DFT-r2SCAN gives the (Mg_Zr–Sc_Zr) defect complex in m-ZrO2 (charge -1, atom: Sc with 6 O at 2.08 to 2.26 Å, part of the defect) a Bader charge of Sc (ground state) of 2.09 e.
DFT-r2SCAN gives Sc diffusion by exchange with a vacancy in TiSi2 (#63) (substituting for Ti, with an Ti vacancy partner, cell setting a < c < b) a Bader charge of Sc (at the transition state) of 1.35 e, a magnetic moment of Sc (at the transition state) of 0 μB, a relaxation volume (at the transition state) of 11.1 Å³, a shortest Sc-Si distance (at the transition state) of 2.60 Å and a shortest Sc-Ti distance (at the transition state) of 3.07 Å.
DFT-r2SCAN predicts that Sc_Si in TaSi2 (#180) has a Bader charge of Sc of 1.38 e, a magnetic moment of Sc of 0 μB, a relaxation volume of 10.2 Å³, a shortest Sc-Si distance of 2.64 Å and a shortest Sc-Ta distance of 2.74 Å.
r²SCAN+rVV10 gives one Sc atom on free-standing monolayer 1H-MoTe2 with one Mo vacancy (where it lands) a Bader charge of Sc of 1.48 e, a Hirshfeld moment of Sc of 0.01 μB, a net spin moment of 1 μB and a shortest Sc-Te distance of 2.65 Å.
DFT-r2SCAN gives the (S_N–Sc_Al) defect complex in AlN (charge +1, atom: Sc with 4 N at 2.02 to 2.38 Å and 1 S at 2.42 Å, part of the defect) a Bader charge of Sc (ground state) of 1.81 e.